First-principles data

Task: estimate the PBEsol ΔSCF on r2SCAN+rVV10 geometries result for a surface O atom (bonded to 2 Hf, and to Si of the adsorbate; 0.1 Å above the adsorbate-free surface's top heavy atom) beside reacted Si2H6 (split into SiH3 (on O) and SiH3 (on Hf)) on bare monoclinic HfO2(-111) (coverage 0.76 per nm²) (remark: its lab check passed, but had no case like this; other products may be lower).
Answer: O 1s BE (vs. E_vac of the adsorbate-free surface, one-point calibration to experiment) 536.71 eV and oxygen 1s core-electron binding energy shift (ΔCEBE) from the same level in the substrate 1.06 eV

Task: estimate the PBEsol ΔSCF on r2SCAN+rVV10 geometries result for a surface O atom (bonded to 2 Si; 1.9 Å below the surface's top heavy atom; one of 4 alike) of α-cristobalite SiO2(101) surface with 4.9 Cl atoms per nm² (remark: its lab check passed, but had no case like this).
Answer: E_B(O 1s) (E_vac = 0, calibrated to one experimental line) 538.46 eV and oxygen 1s core-electron binding energy shift (ΔCEBE) from the same level in the substrate 0.06 eV

Q: What does r2SCAN ΔSCF on r2SCAN+rVV10 geometries give for an O atom (in C2F3O2; bonded to C, and to Al of the surface) of reacted CF3COOH (split into C2F3O2 (on Al) and H (on O)) on Al2O3 (amorphous, 7.2 surface OH per nm²) (0.90 nm⁻² coverage) (remark: its lab check passed, but had no case like this; one small patch, and a learned potential made the glass; the surface is metastable, as it has a lower form; other products may be lower)?
A: The O 1s BE (vs. E_vac of the adsorbate-free surface, one-point calibration to experiment) is 537.92 eV, the oxygen 1s core-electron binding energy shift (ΔCEBE) from the same level in the substrate is 1.89 eV, the initial-state part of BE(O 1s) − BE(substrate O 1s) is 1.25 eV and the screening component of the substrate-referenced oxygen 1s binding-energy shift is 0.64 eV.